{"compound": "Os2Fe4GaSn", "space_group": "Amm2", "system": "+1.2% biaxial strain in the (010) plane", "method": "MACE-MPA-0 (machine-learned potential)", "E_strain [meV atom⁻¹]": 3.007, "direction-averaged in-plane stress σ_ip (positive for tension) [GPa]": 2.884}
{"compound": "PdCoO2 delafossite", "system": "-1% uniaxial strain along [0001]", "method": "OFR2", "N(E) within ~0.2 eV of E_F [states/eV per atom]": 0.139}
{"compound": "Cs2CaMn2Te4", "space_group": "C2/m, monoclinic", "system": "+1.6% biaxial strain in the (010) plane", "method": "r2SCAN", "largest atomic spin magnetic moment [μ_B]": 4.319, "E_strain [meV atom⁻¹]": 2.197, "direction-averaged in-plane stress σ_ip (positive for tension) [GPa]": 0.619}
{"compound": "In2CuVS4", "space_group": "Amm2, orthorhombic", "method": "LDA", "magnetic moment per atom [Bohr magnetons per atom]": 0.22}
{"compound": "Sr2Ta2O7 (strontium pyrotantalate)", "space_group": "Cmc2_1, orthorhombic", "system": "+1.5% uniaxial strain along [010], other dimensions held", "method": "r2SCAN", "remark": "doubtful", "m_h* (harmonic average over directions) [m_e]": 2.011}
{"compound": "InAl5NSb5", "space_group": "P3m1, trigonal", "method": "TPSS", "N(E) within ~0.4 eV of E_F [states/eV per atom]": 0.117}
{"compound": "K5HF4", "space_group": "R-3m, rhombohedral", "method": "HSE06", "calculated direct band gap [eV]": 5.708}
{"compound": "ZrTi2Si2", "space_group": "P4/mbm, tetragonal", "method": "PBEsol", "N(E) within ~0.2 eV of E_F [states/eV per atom]": 0.770}
{"compound": "RbMnC3N3", "space_group": "Fm-3m, cubic", "method": "SevenNet-0 (machine-learned potential)", "bulk modulus B_0 [GPa]": 59}
{"compound": "C7H6N4Se", "space_group": "P-1", "method": "r2SCAN+D4", "remark": "doubtful", "m_h* (harmonic average over directions) [m_e]": 2.406}
{"compound": "rocksaline MgWN2", "system": "+2% biaxial strain in the (0001) plane, other dimensions held", "method": "HSE06", "⟨d_NN⟩ [Å]": 2.147, "minimum distance from Mg to its nearest neighbors [Å]": 2.178, "d_max from Mg to its first coordination shell [Å]": 2.178}
{"compound": "Mo2RuNiSi2", "space_group": "F-43m, cubic", "method": "r2SCAN", "N(E) within ~0.4 eV of E_F [states/eV per atom]": 0.606, "spin polarization ratio near the Fermi energy [%]": 46.17, "largest atomic spin magnetic moment [μ_B]": 1.679, "configurational energy (R3m ordering taken as zero) [meV atom⁻¹]": -1.214}
{"compound": "Mg3CuN", "space_group": "Pm-3m", "method": "r2SCAN", "ν (Hill average)": 0.235, "longitudinal sound velocity v_l (polycrystalline) [km/s]": 6.784, "polycrystalline shear wave velocity [km/s]": 3.993, "Debye temperature derived from elastic moduli [K]": 536.1}
{"compound": "CaCrIrGe2", "space_group": "I-4m2, tetragonal", "method": "HISS", "N(E) within ~0.2 eV of E_F [states/eV per atom]": 0.228, "spin polarization ratio near the Fermi energy [%]": -10.48, "largest atomic spin magnetic moment [μ_B]": 3.458}
{"compound": "CoNi", "space_group": "P4/nmm, tetragonal", "method": "PBEsol", "formation energy per atom [eV/atom]": 0.00}
{"compound": "TiNb2Ru4Al", "space_group": "R-3m, rhombohedral", "method": "SevenNet-0 (machine-learned potential)", "cell volume per atom [Å³/atom]": 15.2}
{"compound": "Zr2Pd2InP", "space_group": "I-42d, tetragonal", "method": "PBEsol", "remark": "doubtful", "m_h* (harmonic average over directions) [m_e]": 0.488}
{"compound": "W3Si2", "space_group": "P4/mbm, tetragonal", "method": "r2SCAN", "density [g cm⁻³]": 14.14, "⟨d_NN⟩ [Å]": 2.509, "length of lattice vector a [Å]": 6.559, "c [Å]": 3.317, "mean first-shell distance ⟨R⟩ for the W site [Å]": 2.548}
{"compound": "Pb3CdSe4", "space_group": "Amm2, orthorhombic", "system": "at 3 GPa", "method": "HSE06", "calculated direct band gap [eV]": 1.093, "median energy of optical excitations [eV]": 3.280}
{"compound": "TlIrCrO6", "space_group": "P312, trigonal", "method": "BLYP", "remark": "doubtful", "magnetic moment per atom [Bohr magnetons per atom]": 0.04}
{"compound": "ZrIr2SiGe", "space_group": "I4mm", "system": "-1.5% uniaxial strain along [001]", "method": "PBEsol", "N(E) within ~0.4 eV of E_F [states/eV per atom]": 0.361, "E_strain [meV atom⁻¹]": 3.319, "uniaxial stress (tension positive) [GPa]": -4.394}
{"compound": "FePdP", "space_group": "P4/nmm, tetragonal", "method": "PBEsol", "formation energy per atom [eV/atom]": -0.60}
{"compound": "LiHfCoGe", "space_group": "F-43m", "method": "r2SCAN", "remark": "without LO-TO splitting", "top zone-centre optical mode [cm-1]": 466}
{"compound": "V3WFe2", "space_group": "P4/mmm, tetragonal", "system": "on the lattice of Ta3WFe2", "method": "TM", "remark": "doubtful", "magnetic moment per atom [Bohr magnetons per atom]": 0.26}